Calculated properties

We ran r2SCAN on tetragonal Ag2AuIn (P4/mmm) (remark: doubtful: the cell and its end members may not have kept one structure) and found that its mixing enthalpy with respect to Pm-3m Ag3In and Pm-3m Au3In is -49.11 meV/atom.